Calculated properties

Crystal	System	Method	Remark	2D density of Sc(film)···Ti(electrode) close contacts [per nm²]	Shortest Sc(film)–Ti(electrode) distance [Å]	Average length of interfacial contacts between Sc atoms of the film and Ti atoms of the electrode [Å]	2D density of Al(film)···Ti(electrode) close contacts [per nm²]	Shortest Al(film)–Ti(electrode) distance [Å]	Average length of interfacial contacts between Al atoms of the film and Ti atoms of the electrode [Å]
TiN/Al₀.₆₇Sc₀.₃₃N/TiN stack in short circuit ((0001)-oriented wurtzite film, Ti-terminated (111) electrodes)	8 cation planes thick, ordered alloy with zigzag chains of the rarer cation, rock-salt TiN strained to fit the film, single domain, with Y in place of all the outermost cations at its top interface, polarized away from the top interface, at the interface that the polarization points toward	r²SCAN+rVV10	not checked against measurements; the electrode is strained by up to 5.6%	25.3	2.78	3.69	21.7	3.01	3.03